First-principles data

1. Re2Al (No. 139), (107) facet: r²SCAN work function φ 4.27 eV
2. CsMnF3 (Pm-3m), temperature: 300, grain: 50: Boltzmann equation in PET-OMat, on a structure that the potential relaxed and DFT didn't average lattice thermal conductivity at 300 K for a grain size of 50 nm (BTE, machine-learning potential) 1.89 W/(m·K)
3. Li2Ca7Mg12P12S2 (No. 156), gap: G0W0, wavelength: 589, thickness: 500: an independent-particle absorption spectrum (r2SCAN, shifted to G0W0's gap) calculated absorption onset offset E_onset − E_g 1.67 eV, n(589 nm) 2.59, Δn(589 nm) 0.037
4. CaBe2N2 (No. 140), temperature: 300: r²SCAN r2SCAN Boltzmann-transport lattice thermal conductivity κ_l along the best-conducting direction at 300 K 19.54 W/(m·K), κ_L (avg., isotopically pure, 300 K, r2SCAN-BTE) 15.98 W/(m·K), four-phonon contribution to the total scattering rate of heat-carrying phonons at 300 K (BTE, r2SCAN) 15.6 %, r2SCAN BTE mean free path Λ_50 at 50% thermal conductivity accumulation at 300 K 12.3 nm, κ_ph,a (300 K, r2SCAN BTE) 19.54 W/(m·K), lattice thermal conductivity along the b axis at 300 K (BTE, r2SCAN) 19.54 W/(m·K)
5. ordered Mg0.125Zn0.875Se (No. 216): r2SCANh formation energy per atom -0.97 eV/atom
6. LiSrVO4 (lithium strontium vanadate) (No. 82): r²SCAN shear modulus of elasticity 31 GPa, Young's modulus 81 GPa
7. ZnTiMoO6 (R3), gap: own, wavelength: 532, thickness: 500: r2SCAN with independent particles and r2SCANh's gap, at long wavelengths long-wavelength refractive index (IPA) 2.27, Δn(ω→0) in the IPA 0.278
8. ordered W0.5Mo0.5C (No. 187): Meep, on r2SCAN extinction ratio of the wire-grid polariser at a wavelength of 365 nm 50.4 dB, wire grid polarizer transmission (365 nm) 58 %
9. CuNi3O4 (No. 140): r2SCAN+U+rVV10 largest site-resolved magnetic moment 1.66 Bohr magnetons, μ_0M_s 0.00 T, E(lowest non-FM order) − E(FM) -88 meV per magnetic atom
10. MoRe4N3 (P-6m2): the RPA on the rivals' mixture (on r2SCAN's orbitals) energy relative to the competing phase assemblage in the random-phase approximation 97 meV per atom
11. CsGaTe2 (No. 15): an optimally tuned hybrid (PBE-based) SR exact-exchange weight from optimal tuning 33.4 %, Wannier function spread (tuning orbital) 3.31 Å²
12. LaPd4Ag (No. 65), (010) facet: r²SCAN work function φ 3.06 eV
13. Ta2NbMoCN3 (No. 156): r²SCAN bulk elastic modulus 348 GPa
14. TaCr2 (Fd-3m): LDA magnetization M 0.00 μB per atom
15. AlSi4C4N (No. 160): r2SCAN+rVV10, without spin-orbit coupling, over all directions electron band mass 0.47 m_0
16. Ir2Si3S (No. 4): HSEsol volume per atom 15.0 Å³/atom
17. Hg2GaTe3I (No. 8): r2SCAN+rVV10 bulk elastic modulus 23 GPa
18. Ti9Sn4O26 (No. 12): B3LYP volume per atom 12.0 Å³/atom
19. Cs7TlNi8Cr12O48 (No. 146): r2SCAN+U (remark: the magnetic order is undecided) largest site-resolved magnetic moment 1.70 Bohr magnetons, μ_0M_s 0.00 T, E(lowest non-FM order) − E(FM) -1 meV per magnetic atom
20. cubic perovskite BaNbO3 (No. 221), (110) facet: r²SCAN work function φ 2.97 eV
21. Y3Ta3OsIr4PtSb6 (No. 189): r²SCAN calculated VBM–CBM gap 0.00 eV
22. Ag2CdSiTe4 (I-42m), temperature: 300: r2SCAN+rVV10 r2SCAN Boltzmann-transport lattice thermal conductivity κ_l along the best-conducting direction at 300 K 0.84 W/(m·K), κ_L (avg., isotopically pure, 300 K, r2SCAN-BTE) 0.77 W/(m·K), four-phonon contribution to the total scattering rate of heat-carrying phonons at 300 K (BTE, r2SCAN) 32.4 %, r2SCAN BTE mean free path Λ_50 at 50% thermal conductivity accumulation at 300 K 16.7 nm, κ_ph,a (300 K, r2SCAN BTE) 0.84 W/(m·K), lattice thermal conductivity along the b axis at 300 K (BTE, r2SCAN) 0.84 W/(m·K)
23. Ba2Pb (No. 194), (11-22) facet: r²SCAN (remark: perhaps lowered by a distortion) specific surface energy 0.46 J m-2
24. Bi2O(SeO3)2 (No. 138): r2SCAN+rVV10 volume per atom 14.2 Å³/atom
25. MgZnSn3O8 (No. 186): HSE06 magnetization M 0.00 μB per atom
26. LiHg2GaSe4 (No. 121): HSE06+D3 volume per atom 25.0 Å³/atom
27. KBaSb (No. 216): r²SCAN crystallographic density D_x 3.53 g/cc, energy relative to competing phases 40 meV per atom, cohesive energy per atom 2.79 eV/atom
28. Sc2Ti5Ge2N10 (No. 164): r2SCAN+rVV10 magnetization M 0.00 μB per atom
29. RbTeO3 (I4mm): r²SCAN volume per atom 17.0 Å³/atom
30. Ga7Te10 (No. 155): r2SCAN+rVV10 magnetization M 0.00 μB per atom
31. Mg2CdAs2 (I41/acd), temperature: 300: Boltzmann equation in PET-MAD, on a structure that the potential relaxed and DFT didn't average lattice thermal conductivity at 300 K from the Boltzmann transport equation with a machine-learned potential 0.93 W/(m·K), largest principal value of the lattice thermal conductivity tensor at 300 K (machine learning interatomic potential, phonon BTE) 0.98 W/(m·K), min. principal κ_L (300 K, BTE, MLIP) 0.90 W/(m·K), ratio of κ_L along the most conductive direction to that along the least conductive at 300 K (Boltzmann transport, ML interatomic potential) 1.09, Tr(κ_L)/3 of the isotope-pure crystal at 300 K from the phonon Boltzmann equation with an ML interatomic potential 0.93 W/(m·K), MLIP-BTE average phonon linewidth normalized by frequency at 300 K 4.13 %
32. NbMoGa8 (Pm-3m): r²SCAN bulk elastic modulus 87 GPa